Simulation summary

InAl4Sb5 (I-4m2) | r2SCAN meta-GGA | hole conductivity effective mass (directional harmonic mean): 0.187 mₑ
rutile-type RuO2, Ru-site Mn, on 1 of 8 sublattice sites | WC (remark: doubtful: it includes the strain energy of another functional's geometry) | substitutional energy: -1.69 eV